First-principles data

Experimentally, bulk WS2 (3R, R3m) has a smallest direct gap of 2.06 eV (77 K, A exciton transition energy, exciton binding not added). DFT-LDA predicts that a sheet of 3R-WS2 (R3m) (4 layers) has a calculated Eg (direct) of 1.651 eV.